Relaxed structures from a DFT study of a regular Si-O bond near the interface of SiO2 on the polar faces of Al0.25Ga0.75N

They can include metastable forms and reference structures, such as a clean host or a free molecule. Learned potentials proposed many of the starting structures, and made any amorphous part.

A reaction's end (Al20Ga59H8N75O73Si33), relaxed in HSE06:
268
Lattice="11.4786 0 0 -0.4415 11.4701 0 0.8757 -0.6175 24.9292" pbc="T T T"
N 8.61 7.21 0.54
N 5.439 7.856 0.502
N 2.327 8.785 0.61
N 9.438 4.124 0.671
N 0.211 6.393 0.743
N 4.657 11.152 0.732
N 6.314 4.877 0.765
N 3.301 5.701 0.772
N 1.918 0.36 0.889
N 10.4 1.079 0.937
N 7.267 1.889 0.879
N 1.063 3.34 0.865
N 10.812 9.543 0.866
N 7.78 10.294 0.862
N 4.164 2.691 0.994
Ga 4.117 9.307 1.172
Ga 8.102 5.402 1.26
Al 5.059 6.159 1.328
Ga 10.38 7.694 1.283
Ga 7.211 8.47 1.263
Al 1.111 10.014 1.335
Ga 6.833 0.087 1.431
Ga 3.746 0.861 1.412
Ga 9.061 2.366 1.411
Ga 11.188 4.657 1.357
Ga 1.941 7.032 1.358
Al 9.51 10.802 1.438
Al 0.625 1.598 1.464
Ga 5.951 3.158 1.519
Ga 2.804 3.95 1.46
N 8.078 5.434 3.243
N 7.175 8.457 3.227
N 4.155 9.212 3.224
N 0.651 1.62 3.331
N 11.199 4.665 3.302
N 5.04 6.209 3.251
N 1.997 6.987 3.324
N 10.32 7.702 3.25
N 1.129 9.972 3.255
N 9.469 10.763 3.315
N 6.816 0.082 3.356
N 3.742 0.851 3.357
N 9.008 2.387 3.354
N 5.944 3.194 3.427
N 2.834 3.981 3.387
Ga 1.966 0.311 3.917
Ga 10.349 1.095 3.933
Ga 9.424 4.19 3.937
Al 6.353 4.972 3.914
Al 3.3 5.734 3.923
Ga 0.194 6.453 3.911
Ga 8.543 7.211 3.888
Al 5.449 7.972 3.866
Al 2.426 8.746 3.896
Ga 10.815 9.485 3.889
Ga 7.688 10.242 3.922
Ga 4.603 10.999 3.933
Ga 7.248 1.869 3.994
Ga 4.154 2.651 3.978
Ga 1.055 3.411 3.962
N 6.353 4.965 5.814
N 3.267 5.74 5.826
N 8.546 7.235 5.845
N 5.444 8.01 5.78
N 2.434 8.727 5.827
N 10.798 9.499 5.832
N 1.958 0.33 5.855
N 10.341 1.096 5.87
N 7.219 1.832 5.923
N 4.143 2.642 5.912
N 1.018 3.428 5.892
N 9.466 4.201 5.882
N 0.209 6.433 5.877
N 7.649 10.289 5.879
N 4.623 10.996 5.9
Al 1.957 6.967 6.426
Al 6.792 0.073 6.486
Ga 3.724 0.829 6.489
Ga 0.635 1.61 6.487
Ga 9.01 2.385 6.468
Ga 5.925 3.183 6.499
Ga 2.803 3.948 6.469
Al 11.207 4.679 6.469
Ga 8.104 5.453 6.519
Ga 5.041 6.235 6.507
Ga 10.325 7.729 6.467
Ga 7.199 8.49 6.502
Al 4.172 9.239 6.453
Ga 1.081 10.016 6.464
Ga 9.454 10.766 6.458
N 1.952 6.945 8.331
N 6.783 0.097 8.382
N 3.691 0.873 8.445
N 0.665 1.568 8.428
N 9 2.376 8.385
N 2.826 3.908 8.403
N 11.201 4.652 8.351
N 10.295 7.758 8.413
N 4.204 9.218 8.365
N 1.085 10.079 8.426
N 9.458 10.757 8.393
N 5.886 3.222 8.452
N 8.055 5.433 8.473
N 5.084 6.235 8.499
N 7.156 8.469 8.465
Al 4.136 2.668 8.942
Ga 0.136 6.45 8.939
Ga 2.404 8.748 8.904
Al 1.969 0.355 9.044
Ga 10.326 1.09 8.98
Ga 7.228 1.9 9.022
Ga 9.433 4.156 9.029
Ga 3.301 5.672 9.033
Ga 7.678 10.271 9.002
Ga 4.584 11.027 9.017
Ga 1.049 3.379 9.05
Al 6.34 4.945 9.145
Ga 8.533 7.228 9.109
Ga 10.796 9.524 9.078
Al 5.445 7.996 9.151
N 4.1 2.715 10.78
N 2.376 8.675 10.833
N 10.311 1.108 10.881
N 9.445 4.1 10.941
N 0.171 6.478 10.864
N 7.709 10.284 10.919
N 1.995 0.371 10.995
N 7.27 1.908 10.967
N 1.003 3.3 10.997
N 3.223 5.714 11.017
N 8.55 7.235 11.047
N 4.543 11.01 11.008
N 6.325 4.93 11.109
N 5.36 8.071 11.138
N 10.841 9.568 11.077
Al 1.893 6.943 11.155
Ga 3.8 0.979 11.448
Ga 6.806 0.108 11.509
Ga 11.21 4.668 11.537
Ga 9.447 10.822 11.539
Al 0.557 1.526 11.561
Al 9.034 2.361 11.552
Ga 5.838 3.077 11.579
Al 3.955 9.318 11.64
Ga 1.192 10.029 11.561
Ga 2.764 3.884 11.652
Ga 8.172 5.403 11.672
Ga 10.347 7.728 11.739
Ga 7.233 8.534 11.68
Ga 4.984 6.217 11.811
O 5.128 2.041 13.043
O 2.682 9.682 13.083
O 11.713 0.929 13.173
O 9.323 2.133 13.243
H 2.822 3.793 13.176
O 6.928 -0.078 13.276
O 11.372 5.171 13.267
H 10.549 7.849 13.258
O 8.687 5.274 13.394
O 7.532 8.916 13.446
O 4.966 6.128 13.646
O 9.072 11.044 13.74
Si 10.3 1.079 13.955
Si 7.488 10.407 14.028
Si 10.074 5.26 14.204
Si 5.227 2.324 14.646
Si 2.968 9.313 14.687
O 6.373 3.482 14.82
O 3.295 7.75 14.776
O 4.304 10.163 14.915
Si 4.152 6.389 15.01
O 3.738 2.729 15.134
O 10.167 4.018 15.226
O 3.009 5.248 15.24
O 10.073 6.565 15.201
O 10.643 1.474 15.482
O 6.877 10.46 15.536
O 5.665 1.077 15.557
O 1.167 3.254 15.677
O 1.763 9.612 15.724
Si 2.701 3.764 15.808
Si 5.356 10.971 15.834
O 7.745 5.597 15.942
Si 11.082 2.966 16.002
Si 7.127 4.086 16.124
Si 8.926 6.684 16.314
O 5.062 6.547 16.384
O 8.561 8.27 16.519
O 10.781 9.736 16.57
O 8.159 3.019 16.76
Si 0.829 9.43 17.053
O 5.96 4.258 17.238
Si 9.367 9.433 17.32
O 4.874 10.647 17.332
O 3.006 3.792 17.374
O 10.651 3.071 17.571
O 8.487 10.765 17.622
Si 5.591 5.752 17.733
O 0.886 7.934 17.721
O 9.449 6.227 17.779
Si 9.102 2.981 18.086
O 1.3 10.532 18.163
O 6.915 6.274 18.578
Si 3.07 4.644 18.72
O 1.76 5.59 18.832
O 4.363 5.624 18.77
O 9.803 8.953 18.809
Si 5.314 -0.333 18.867
O 8.926 1.603 18.888
Si 8.4 0.091 18.952
Si 8.445 5.788 18.971
O 4.4 1.001 19.052
O 8.62 4.178 19.08
Si 1.312 7.125 19.082
O 6.824 0.108 19.157
O 2.593 7.932 19.612
Si 1.571 -0.371 19.685
O 3.222 3.478 19.82
O 4.403 9.869 19.765
O 1.988 1.179 19.869
Si 3.441 1.892 20.022
Si 9.86 9.875 20.145
O 11.077 10.921 20.131
O 11.604 7.018 20.205
O 8.536 10.775 20.249
O 8.97 6.47 20.342
Si 3.181 9.116 20.535
O 2.03 10.243 20.71
Si 10.242 7.188 21.052
O 9.963 8.766 21.293
O 4.14 1.877 21.477
H 6.678 7.801 21.724
O 3.537 8.45 21.936
O 5.881 -0.076 22.123
O 6.512 7.029 22.27
Si 5.126 1.253 22.559
O 10.29 6.628 22.605
O 6.136 2.249 23.328
O 8.794 3.87 23.295
O 11.473 4.29 23.279
O 1.64 7.243 23.314
O 10.346 1.841 23.383
O 2.82 4.535 23.398
O 5.648 4.904 23.408
O 1.59 0.631 23.471
H 7.994 5.922 23.521
Si 2.957 8.172 23.48
O 4.209 6.798 23.628
O 8.507 8.272 23.587
O 10.284 10.241 23.649
O 7.699 10.826 23.561
Ga 1.25 5.516 23.706
Si 9.128 6.774 23.732
Si 5.802 7.383 23.68
O 5.317 8.896 23.654
O 2.366 9.725 23.672
Ga 5.907 10.585 23.674
O 4.148 0.655 23.762
Si 10.253 3.385 23.777
Ga 7.053 3.785 23.761
Ga 11.334 0.462 23.892
Si 4.164 5.153 23.941
Si 8.803 9.8 24.029
Si 2.809 -0.197 24.055
H 8.136 1.231 24.787
H 1.987 2.726 24.771
H 11.674 8.974 24.772
H 5.12 2.082 24.907
